With rev-vdW-DF2, we obtain for the reaction MoOI* → MoI* + O* on Mo(110) a Mo-O bond length in the transition state (breaking bond) of 2.80 Å, an abs(ν$_{imag}$) at the TS, rigid slab of 29 cm⁻¹, a total net Bader charge of the adsorbed species in the TS geometry of -1.32 e and a zero-point vibrational energy correction to the forward reaction barrier of -0.01 eV.